DFT results

wurtzite aluminum nitride (P6_3mc, hexagonal), complex of C at the N position and Ca at the Al position, charge +1, spin 1/2, about Cs symmetry, nucleus: Al with 3 N at 1.87 Å and 1 C at 1.97 Å, 3.3 Å from the atom with the most spin by r2SCAN on HSE06 geometries (remark: this charge is never the stable one) -> ²⁷Al nuclear quadrupole coupling constant (NQCC) 3.68 MHz, local spin population from Voronoi analysis 0.000 electrons
α-alumina, complex of Ga at the Al position and Hf at the Al position, charge 0, spin 1/2, about C3 symmetry, nucleus: Al with 6 O at 1.80 to 2.00 Å, 2.91 Å from the atom with the most spin, mean of 3 alike by DD-PBE0 on HSE06 geometries (remark: this charge is never the stable one) -> ²⁷Al nuclear quadrupole coupling constant (NQCC) -4.29 MHz, local spin population from Voronoi analysis -0.001 electrons